Q: What does LDA give for Zr2SeS (Pc) (remark: doubtful: it includes the strain energy of another functional's geometry)?
A: The energy of mixing from ZrS and ZrSe in the I41md structure is 25.48 meV/atom.